formula & case & theory & remark & result \\
\hline
an isolated pair of neutral Be and Ge atoms & lowest electronic state found, head-on collision, by centre-of-mass energy & scalar-relativistic r2SCAN & not checked against measurements & distance of closest approach (at 1000 eV) 0.3066 Å; distance of closest approach (at 3000 eV) 0.1855 Å \\
gaseous TeO3 & name: tellurium trioxide & B2GP-PLYP-D3(BJ)//ωB97X-D3(BJ) & - & adiabatic electron affinity 3.69 eV \\